Simulation summary

Q: What does r²SCAN give for Li4Tl3Sn (space group I4/mmm, tetragonal)?
A: The DOS at E_F is 0.26 per eV per atom.

Q: What does r²SCAN give for La2Rh3AuGe4 (space group P-4m2)?
A: The DOS at E_F is 0.60 per eV per atom.